DFT results

Crystal	System	Method	Remark	Result
Co(0001), with a full layer of H in fcc hollows	band of the in-plane vibration of H bonded to three Co (the 2nd highest in wavenumber of 4 such; 19 modes per cell), lateral cell size 0.8 nm²	r2SCAN+rVV10	such values missed their lab check in r2SCAN+rVV10	harmonic freq. (intensity-weighted avg.) 1085 cm^-1; harmonic wavenumber after deuteration (H → D) 767 cm^-1
orthorhombic Hf0.5Zr0.5O2(100) on amorphous SiO2	O atom (bonded to 1 H at 0.97 Å, 1 Hf at 2.08 Å and 1 Zr at 2.20 Å; bonded to the added H; 3.2 Å into the orthorhombic Hf0.5Zr0.5O2 from the interface) at interstitial H (charge +1; 2.2 Å into the orthorhombic Hf0.5Zr0.5O2 from the interface) in a stack	PBEsol ΔSCF on HSE06 geometries	atoms' shifts narrowly missed their lab check; one small model of the interface; the alloy is an ordered stand-in	ΔEB(O 1s) relative to the same atom in the defect-free system 1.86 eV; initial-state O 1s binding energy shift relative to the same atom in the defect-free structure 1.07 eV; core-hole screening contribution to the O 1s shift with respect to the same atom in the absence of the defect 0.79 eV
hydroxylated monoclinic HfO2(-111), with 2.3 terminal OH and 2.3 bridging OH per nm²	band of the torsion of OH bonded to Hf (mixed with the Hf-O stretch of OH bonded to Hf; one mode per cell) at the reacting site before the step OH* + CF3COOH → O2CCF3* + H2O, 1.3 nm² cell	GGA-PBEsol	such values missed their lab check in r2SCAN+rVV10	wave number (harmonic) 537 cm^-1
Si(111):H (1 H per top Si)	etch step (*Si)GeF3 + H2O(g) → *SiH + GeF3(OH)(g) (H2O breaking the last Ge-Si back bond), periodic slab with a lateral area of 1.15 nm²	RPBE//r2SCAN+rVV10	not checked against measurements	energy of adsorption before reaction (negative = favourable) 0.11 eV; ΔE (separated reactants → separated products) 0.32 eV; final-state energy relative to the separated reactants (products still adsorbed) 0.41 eV; desorption energy of the gas-phase product -0.09 eV
gaseous CuC10H19N2 in the saturated vapor over solid Cu2(C10H19N2)2 (C10H19N2 has SMILES CC(C)(C)N=C1CCC(C)(C)[N-]1)	molecular crystal, space group P21/c, 2 formula units per primitive cell	r2SCAN+rVV10//rev-vdW-DF2	the same calculation in rev-vdW-DF2 missed its lab check on differences between like compounds; melting and decomposition are ignored; a very soft mode may overstate the entropy and pressure	yi at T_sat(1 Torr) 3.1e-17
clean (110) surface of tungsten	surface W atom (bonded to 10 W, and to 3 C of the adsorbate; 0.1 Å above the adsorbate-free surface's top heavy atom) beside intact adsorbed acetylacetone (enol), adsorbed at a surface density of 0.88 × 10¹⁴ per cm²	PBEsol ΔSCF on r2SCAN+rVV10 geometries	its lab check passed, but had no case like this	Fermi-referenced W 4f7/2 XPS binding energy calibrated to a single measured peak 31.29 eV; ΔEB(W 4f7/2) relative to the substrate line -0.11 eV
hydrogen interstitial close to the amorphous SiO₂/amorphous InGaZnO₄ interface	depth of 4.0 Å in amorphous InGaZnO₄ from interface 2, 1 O neighbor(s) in charge state +1, 1 Ga neighbor(s) in charge state -1	HISS	one site in one model; its depth differs with its charge; the same calculation in HSE06 missed its lab check	Hubbard U of the defect level, U_eff, with q = 0 as the middle charge state -4.51 eV
O3 adsorbed on bare Pd(111)	coverage 0.95 per nm², intact	rev-vdW-DF2	the same calculation in r2SCAN+rVV10 missed its lab check; at best metastable, as a reacted form is lower in r2SCAN+rVV10	adsorption energy (negative if bound) -1.86 eV